1. S substituting for Al at the Σ5 (310)[001] symmetric tilt grain boundary in IrAl with the CsCl structure, solute on the Al site 0.7 Å away from the interface plane, boundary area of 0.85 nm² per solute atom: r²SCAN (remark: not checked against measurements; the solute relaxes over 1 Å off that site) solute segregation energy, referenced to a substitutional site in bulk IrAl (negative values favour segregation) -2.57 eV